Calculated properties

DFT (PBE) gives Ta2O5 (space group Cmmm) a structural energy difference relative to the Pmmn form of 0.18 meV/atom.